Calculated properties

GaAlO3 (#146), V_Ga[0] defect (6-fold site), 40-atom cell, from the pure elements
functional: SevenNet-l3i5+D3(BJ) (machine-learned potential)
defect formation energy: 9.07 eV

MgZnO2 (P3m1), neutral Zn vacancy (site 2 of 3), 36-atom cell, from the pure elements
functional: MACE-MPA-0 (machine-learned potential)
defect formation energy: 4.39 eV

Mo2GaC MAX phase (P63/mmc), neutral O interstitial, 32-atom cell, from the pure elements
functional: PBEsol
defect formation energy: -0.71 eV

LaAs3O9 (#20), V_O[0] defect (site 5 of 5), 26-atom cell, from the pure elements
functional: r2SCAN
remark: doubtful: it includes the strain energy of another functional's geometry
defect formation energy: 1.42 eV